Calculated properties

Crystal; System; Functional; Remark; Segregation energy from the film's middle (negative if favorable) [eV per Al]
freestanding (-111)-oriented monoclinic HfO2 (P21/c) thin film with a thickness of 6 cation layers; bare, doped with 1 Al for Hf and 1 interstitial H per 44 Å² cell, dopants in the second cation layer; one-shot HSE06 on r2SCAN+rVV10 orbitals and geometries; the same calculation in r2SCAN+rVV10 missed its lab check; -0.255